Calculated properties

compound	case	functional	remark	oxygen-17 quadrupolar coupling C_Q [MHz]	EFG asymmetry parameter η
am-InGaZnO₄	O atom (bonded to 2 Ga and 1 Zn; 1.68 Å from the defect) at interstitial H (charge -1; as a hydroxyl; nearest metals Zn at 2.6 Å, Ga at 2.7 Å, In at 2.7 Å, Zn at 2.8 Å and Ga at 2.8 Å)	r2SCAN	such values missed their lab check; a learned potential made the glass; metals trap two of the electrons, and in HSE06 such forms are almost never as stable as charge +1	3.96	0.69